Simulation summary

When the (10-10) surface of TaMoN2 (space group P-3m1) (7.5 Å film) is calculated with optB88-vdW, the calculated E_g is 0.00 eV.